First-principles data

We ran DFT-r2SCAN on the (110) surface plane of La-Ni-Pt compound LaNi₄Pt (Cmmm) and found that its surface energy γ is 1.9 J/m^2. We ran DFT-r2SCAN on the (011̄) surface plane of Fe-Ni compound Fe₄Ni₃ (P1̄) and found that its surface energy γ is 2.5 J/m^2. We ran DFT-r2SCAN on the (100) surface plane of Zn₂SnS₄ (zinc tin sulfide) (I4̄2m) and found that its surface energy γ is 0.4 J/m^2. We ran DFT-r2SCAN on the calcium scandium oxide (120) surface (Cmce) and found that its surface energy γ is 1.0 J/m^2. We ran DFT-r2SCAN on the (213̄0) surface plane of Sc-Al compound Sc₃Al (P6₃/mmc) and found that its surface energy γ is 1.4 J/m^2. We ran DFT-r2SCAN on the (310) surface plane of Dy₃SnC (dysprosium tin carbide) (Pm3̄m) and found that its surface energy γ is 1.4 J/m^2. When the (102) surface plane of YMoC₂ (yttrium molybdenum carbide) (Pnma) is calculated with DFT-PBEsol, the surface energy γ is 1.9 J/m^2. When the (111) surface of Hf4CO (P21/c) is calculated with r2SCAN+rVV10, the surface energy γ is 2.6 J/m^2. When the Sn₄SbTe₃ (011̄5) surface (R3̄m) is calculated with r2SCAN+rVV10, the surface energy γ is 0.4 J/m^2. When the (211) surface plane of Nb-V compound Nb₈V (I4/mmm) is calculated with DFT-r2SCAN, the surface energy γ is 2.4 J/m^2. When the Sr(SH)I (101) surface (Pnma) is calculated with r2SCAN+rVV10, the surface energy γ is 0.3 J/m^2. We ran DFT-r2SCAN on the (100) surface plane of Sc-Mg-In compound Sc₄MgIn₃ (Pmma) and found that its surface energy γ is 1.1 J/m^2. When the (100) surface of MgNi4Al8 (I4/mmm) (no spin) is calculated with DFT-r2SCAN, the surface energy γ is 1.4 J/m^2. We ran DFT-r2SCAN on the (30-31) surface of BaAg3Cd2 (P6/mmm) and found that its surface energy γ is 0.7 J/m^2. We ran r2SCAN+rVV10 on the (112) surface of LaSeS (P21/c) and found that its surface energy γ is 0.8 J/m^2. When the (114) surface plane of Mn-Fe compound Mn₃Fe (Immm) is calculated with DFT-r2SCAN, the surface energy γ is 2.2 J/m^2.